Relaxed structures from a DFT study of 4H-SiC (P63mc) with N on 0.781% of the Si sites (3.8×10²⁰ cm⁻³); periodic array of neutral dopants, site beside 4 C (quasi-cubic), at the undoped r2SCAN lattice

They can include metastable forms, forms that only their symmetry keeps from distorting, and reference structures, such as a clean host or a free molecule. Many lattices were held, and may come from another functional.

A doped cell (128 C, 1 N and 127 Si atoms, net moment 1 μB), relaxed in r2SCAN on the undoped crystal's lattice:
256
Lattice="12.3113 0 0 -6.1556 10.6619 0 0 0 20.1545" pbc="T T T"
Si 0.001 0.001 0.002
Si 3.079 0.001 0.002
Si 6.154 0.001 0.002
Si 9.232 0.001 0.002
Si -1.539 2.666 0.001
Si 1.54 2.667 0.002
Si 4.617 2.665 -0.002
Si 7.693 2.667 0.002
Si -3.078 5.331 -0.001
Si 0 5.331 -0.001
Si 3.078 5.329 0.002
Si 6.156 5.329 0.002
Si -4.616 7.996 0.001
Si -1.539 7.997 -0.001
Si 1.539 7.996 0.001
Si 4.617 7.995 0.002
C 0.001 0 1.89
C 3.079 0 1.89
C 6.154 0 1.89
C 9.233 0 1.89
C -1.539 2.667 1.889
C 1.54 2.667 1.89
C 4.617 2.665 1.888
C 7.694 2.667 1.89
C -3.078 5.331 1.888
C 0 5.331 1.888
C 3.077 5.33 1.89
C 6.156 5.33 1.89
C -4.616 7.996 1.889
C -1.539 7.997 1.888
C 1.538 7.996 1.889
C 4.617 7.995 1.89
Si 0 1.778 2.518
Si 3.078 1.777 2.52
Si 6.155 1.777 2.52
Si 9.233 1.778 2.518
Si -1.539 4.443 2.518
Si 1.539 4.443 2.521
Si 4.617 4.442 2.52
Si 7.695 4.443 2.521
Si -3.077 7.107 2.518
Si -0.001 7.107 2.518
Si 3.077 7.107 2.518
Si 6.156 7.107 2.518
Si -4.616 9.773 2.518
Si -1.539 9.773 2.521
Si 1.538 9.773 2.518
Si 4.617 9.773 2.517
C 0 1.779 4.413
C 3.078 1.777 4.416
C 6.155 1.777 4.416
C 9.233 1.779 4.413
C -1.539 4.444 4.412
C 1.539 4.443 4.416
C 4.617 4.442 4.416
C 7.695 4.443 4.416
C -3.077 7.107 4.412
C -0.001 7.107 4.412
C 3.077 7.107 4.413
C 6.157 7.107 4.413
C -4.615 9.773 4.413
C -1.539 9.773 4.416
C 1.537 9.773 4.413
C 4.617 9.773 4.411
Si 0.001 0.001 5.03
Si 3.078 0 5.039
Si 6.155 0 5.039
Si 9.232 0.001 5.03
Si -1.539 2.668 5.033
Si 1.539 2.666 5.039
Si 4.617 2.665 5.042
Si 7.694 2.666 5.039
Si -3.077 5.331 5.037
Si 0 5.331 5.037
Si 3.078 5.331 5.039
Si 6.156 5.331 5.039
Si -4.615 7.995 5.033
Si -1.539 7.996 5.037
Si 1.537 7.995 5.033
Si 4.617 7.995 5.03
C 0.001 0 6.916
C 3.078 0 6.929
C 6.156 0 6.929
C 9.233 0 6.916
C -1.539 2.669 6.92
C 1.539 2.665 6.929
C 4.617 2.665 6.933
C 7.694 2.665 6.929
C -3.078 5.331 6.926
C 0 5.331 6.926
C 3.078 5.331 6.929
C 6.155 5.331 6.929
C -4.614 7.995 6.92
C -1.539 7.996 6.926
C 1.536 7.995 6.92
C 4.617 7.996 6.916
Si 10.772 0.891 7.538
Si 3.075 8.884 7.538
Si 6.158 8.884 7.538
Si 1.536 0.887 7.557
Si 4.617 0.888 7.563
Si 7.697 0.887 7.557
Si 0 3.554 7.556
Si 3.077 3.554 7.563
Si 6.156 3.554 7.563
Si 9.234 3.554 7.556
Si -1.539 6.219 7.557
Si 1.538 6.219 7.556
Si 4.617 6.222 7.557
Si 7.695 6.219 7.556
Si -3.078 8.884 7.556
Si 0 8.884 7.556
C 10.772 0.894 9.423
C 3.073 8.882 9.423
C 6.16 8.882 9.423
C 1.531 0.884 9.458
C 4.617 0.885 9.462
C 7.703 0.884 9.458
C -0.001 3.554 9.451
C 3.075 3.556 9.462
C 6.158 3.556 9.462
C 9.234 3.554 9.451
C -1.539 6.219 9.452
C 1.538 6.22 9.451
C 4.617 6.229 9.458
C 7.695 6.22 9.451
C -3.078 8.884 9.451
C 0 8.884 9.451
Si 4.617 8.021 10.046
Si 3.099 10.649 10.046
Si 6.134 10.649 10.046
Si -1.539 2.664 10.069
Si 1.532 2.66 10.079
Si 4.617 2.665 10.083
Si 7.701 2.66 10.079
Si -3.078 5.331 10.076
Si 0 5.331 10.076
Si 3.079 5.339 10.079
Si 6.154 5.339 10.079
Si -4.618 7.997 10.069
Si -1.539 7.996 10.076
Si 1.54 7.997 10.069
Si -3.085 10.659 10.079
Si 0.008 10.659 10.079
C 4.617 8.204 11.939
C 3.258 10.558 11.939
C 5.976 10.558 11.939
C 1.517 2.635 11.968
C 7.716 2.635 11.968
C -1.539 2.667 11.96
C 4.617 2.665 11.971
C -3.078 5.331 11.964
C 0 5.331 11.964
C 3.093 5.365 11.968
C 6.14 5.365 11.968
C -4.616 7.996 11.96
C -1.539 7.996 11.964
C 1.538 7.996 11.96
C -3.115 10.658 11.968
C 0.037 10.658 11.968
N 4.617 9.773 12.259
Si -0.051 1.732 12.606
Si 9.284 1.732 12.606
Si 3.069 1.772 12.6
Si 6.164 1.772 12.6
Si -1.539 4.441 12.599
Si 1.536 4.444 12.599
Si 7.698 4.444 12.599
Si 4.617 4.452 12.6
Si -3.079 7.109 12.599
Si 0.001 7.109 12.599
Si 3.092 7.175 12.606
Si 6.142 7.175 12.606
Si -4.681 9.752 12.606
Si -1.539 9.77 12.599
Si 1.604 9.752 12.606
C -0.005 1.769 14.494
C 3.077 1.776 14.491
C 6.157 1.776 14.491
C 9.238 1.769 14.494
C -1.539 4.44 14.492
C 1.54 4.442 14.491
C 4.617 4.444 14.491
C 7.694 4.442 14.491
C -3.08 7.109 14.492
C 0.002 7.109 14.492
C 3.082 7.116 14.494
C 6.151 7.116 14.494
C -4.626 9.773 14.494
C -1.539 9.774 14.491
C 1.548 9.773 14.494
C 4.617 9.773 14.69
Si 3.074 -0.001 15.113
Si 6.16 -0.001 15.113
Si 1.536 2.662 15.113
Si 4.617 2.665 15.115
Si 7.697 2.662 15.113
Si 10.772 2.66 15.121
Si -3.078 5.331 15.116
Si 0 5.331 15.116
Si 3.079 5.335 15.113
Si 6.154 5.335 15.113
Si -1.539 7.997 15.116
Si 1.544 7.999 15.121
Si 4.617 8.005 15.135
Si 7.69 7.999 15.121
Si 3.085 10.658 15.135
Si 6.148 10.658 15.135
C 0.011 0.006 17.03
C 3.078 0 17.003
C 6.156 0 17.003
C 9.223 0.006 17.03
C -1.539 2.665 17.008
C 1.539 2.665 17.003
C 4.617 2.665 17.003
C 7.695 2.665 17.003
C -3.078 5.331 17.004
C 0 5.331 17.004
C 3.078 5.331 17.003
C 6.156 5.331 17.003
C -4.617 7.997 17.008
C -1.539 7.997 17.004
C 1.54 7.997 17.008
C 4.617 7.984 17.03
Si 1.543 0.891 17.645
Si 4.617 0.888 17.633
Si 7.691 0.891 17.645
Si 10.772 0.887 17.643
Si 0 3.553 17.636
Si 3.077 3.554 17.633
Si 6.156 3.554 17.633
Si 9.233 3.553 17.636
Si -1.539 6.219 17.635
Si 1.54 6.219 17.636
Si 4.617 6.215 17.645
Si 7.694 6.219 17.636
Si -3.078 8.886 17.636
Si 0.001 8.886 17.636
Si 3.079 8.886 17.643
Si 6.154 8.886 17.643
C 1.543 0.891 19.538
C 4.617 0.888 19.529
C 7.69 0.891 19.538
C 10.772 0.889 19.537
C 0.001 3.554 19.531
C 3.078 3.554 19.529
C 6.156 3.554 19.529
C 9.233 3.554 19.531
C -1.539 6.219 19.53
C 1.539 6.219 19.531
C 4.617 6.214 19.538
C 7.694 6.219 19.531
C -3.078 8.886 19.531
C 0 8.886 19.531
C 3.077 8.884 19.537
C 6.156 8.884 19.537
